{"compound": "Tl3DyBi2S6", "space_group": "C2/m", "method": "HSE", "remark": "4f levels left out", "calculated band gap with spin-orbit coupling [eV]": 1.16, "calculated least direct gap with spin-orbit coupling [eV]": 1.58}